First-principles data

An Al atom (bonded to 1 H at 1.78 Å, 3 O at 1.83 to 2.17 Å and 1 N at 1.91 Å; 1.9 Å from the defect's centre; 1.1 Å into the amorphous Al2O3 from the interface at the N face (000-1) of Al0.25Ga0.75N) at an O vacancy (charge 0; 1.7 Å into the amorphous Al2O3 from the interface at the N face (000-1) of Al0.25Ga0.75N) in a stack of Al₂O₃/Al₀.₂₅Ga₀.₇₅N(0001) stack was studied in PBEsol ΔSCF on HSE06 geometries (remark: atoms' shifts narrowly missed their lab check; one small model of the interface; the glass has partly ordered; atoms move off their sites; a bond of the stack has broken; the frozen core made Al's shifts 12% off in test molecules), where its EB(Al 2p, with defect) − EB(Al 2p, same atom without defect) equals 0.32 eV, its initial-state Al 2p binding energy shift relative to the same atom in the defect-free structure equals 0.54 eV and its final-state relaxation contribution to the Al 2p BE shift vs. the same atom with no defect equals -0.22 eV.

The complex formed by a fluorine substitutional on oxygen and an aluminum substitutional on yttrium (F_O–Al_Y) in cubic O₃Y₂ (charge -1, on the Y site with 6 O at 2.25 to 2.33 Å, atom: Al with 3 O at 1.82 to 1.86 Å and 3 Y at 2.96 to 3.02 Å, part of the defect) was studied in HSE06 ΔSCF on r²SCAN geometries (remark: such values missed their lab check, which had only other elements), where its Al 2p core-level shift with respect to Al_Y in the 0 charge state equals -1.73 eV.

Within r²SCAN ΔSCF on HSE06 geometries, an Al atom (bonded to 1 H at 1.61 Å and 3 O at 1.71 to 1.80 Å; bonded to the added H; 4.3 Å into the amorphous Al2O3 from the interface at the Ga face (0001) of GaN) at interstitial H (charge -1; 3.3 Å into the amorphous Al2O3 from the interface at the Ga face (0001) of GaN) in a stack of Al₂O₃/GaN(0001) stack (remark: atoms' shifts narrowly missed their lab check; one small model of the interface; the glass has partly ordered; includes a wider rearrangement of the stack; the frozen core made Al's shifts 12% off in test molecules) is found to have an Al 2p binding energy shift relative to the average inside the defect-free amorphous Al₂O₃ of -0.19 eV.

The complex formed by the copper interstitial and an aluminum substitutional on hafnium (Cuᵢ–Al_Hf) in monoclinic HfO₂ (charge -2, atom: Al with 5 O at 1.86 to 1.99 Å and 1 Cu at 2.56 Å, part of the defect) was studied in r²SCAN ΔSCF (remark: such values missed their lab check, which had only other elements), where its Al 2p core-level shift with respect to Al_Hf in the -1 charge state equals -0.21 eV, its Al 2p initial-state CLS vs. Al_Hf (q = -1) equals -0.14 eV and its final-state component of the Al 2p CLS (vs. Al_Hf with q = -1) equals -0.07 eV.

Within HSE06 ΔSCF on r²SCAN geometries, the complex formed by an yttrium substitutional on zirconium and an aluminum substitutional on hafnium (Y_Zr–Al_Hf) in ordered Hf₀.₅Zr₀.₅O₂ [Pc] (polar orthorhombic phase, Hf and Zr in alternate (001) planes, charge -2, atom: Al with 6 O at 1.86 to 2.11 Å, part of the defect) (remark: such values missed their lab check, which had only other elements) is found to have an Al 2p core-level shift with respect to Al_Hf in the -1 charge state of -0.20 eV.

Within HSE06 ΔSCF, an Al atom (bonded to 1 H at 1.67 Å and 3 O at 1.73 to 1.77 Å; bonded to the added H; 0.4 Å into the amorphous Al2O3 from the interface) at an O vacancy with added H (charge +1; 0.8 Å into the amorphous In3GaZn2O8 from the interface) in a stack of Al₂O₃ on In₃GaZn₂O₈ (both amorphous) (remark: atoms' shifts narrowly missed their lab check; one small model of the interface; the frozen core made Al's shifts 12% off in test molecules) is found to have an EB(Al 2p, with defect) − EB(Al 2p, same atom without defect) of 0.54 eV.

The complex formed by an indium substitutional on gallium and an aluminum substitutional on gallium (In_Ga–Al_Ga) in β-Ga₂O₃ (charge 0, on the Ga site with 6 O at 1.94 to 2.07 Å, atom: Al with 6 O at 1.86 to 2.00 Å, part of the defect) was studied in HSE06 ΔSCF on r²SCAN geometries (remark: such values missed their lab check, which had only other elements), where its Al 2p core-level shift with respect to Al_Ga in the 0 charge state equals -0.05 eV.

An Al atom (bonded to 4 N at 1.89 to 1.92 Å; 5.6 Å from the defect's centre; 3.9 Å into the Al0.25Ga0.75N from the interface at the N face (000-1) of Al0.25Ga0.75N) at interstitial H (charge +1; 5.1 Å into the Al0.25Ga0.75N from the interface at the N face (000-1) of Al0.25Ga0.75N) in a stack of SiO₂/Al₀.₂₅Ga₀.₇₅N (polar faces) was studied in HSE06 ΔSCF (remark: atoms' shifts narrowly missed their lab check; one small model of the interface; the frozen core made Al's shifts 12% off in test molecules; not converged with the cell's size), where its Al 2p core-level shift (CLS) from the mean binding energy inside the Al₀.₂₅Ga₀.₇₅N in the absence of the defect equals 0.16 eV.